Calculated properties

| crystal | space group | case | theory | remark | result |
|---|---|---|---|---|---|
| single interstitial Co atom in a-SrTiO$_{3}$ | - | energetically preferred site of each cell, arithmetic mean over cells | HSE06 on r²SCAN geometries | not checked against measurements; a learned potential made the glass | (3+/2+) thermodynamic transition level above the valence band edge 1.18 eV; (2+/+) thermodynamic transition level above the valence band edge 3.53 eV; (+/0) thermodynamic transition level above the valence band edge 4.30 eV |
| Lu$_{2}$Au$_{2}$In | P4/mbm, no. 127 | (100) surface orientation, [001] transport direction, no grain boundaries, purely diffuse surface scattering | RPBE + a Boltzmann size-effect model | not checked against measurements; its bulk resistivity comes from a calculation that missed its lab check; the phonons aren't converged; the lattice has imaginary phonons at 295 K in one or more functionals | film resistivity ρ at t = 5 nm, T = 295 K 26.7 uOhm cm; film resistivity ρ at t = 10 nm, T = 295 K 24.9 uOhm cm; film resistivity ρ at t = 20 nm, T = 295 K 24.0 uOhm cm |
| prereaction complex for gas-phase formation of RuH(C$_{6}$H$_{6}$)(PH$_{2}$) from Ru(C$_{6}$H$_{6}$) and PH$_{3}$ by oxidative addition (OA) | - | on the triplet surface | PBE0-D3(BJ)//ωB97X-D3(BJ) (ωB97X-V for some structures) | not checked against measurements | enthalpy relative to the separated reactants at 298 K -155.5 kJ/mol |
| reactant complex of the gas-phase abstraction Mo(PhEt)2 + CH3 → Mo(cyclo[C(CH2CH2)CHCHCHCHCH])(PhEt) + CH4 | - | doublet; PhEt: ethylbenzene | PBE0-D3(BJ)//ωB97X-D3(BJ) | not checked against measurements | enthalpy relative to the separated reactants at 298 K -5.5 kJ/mol |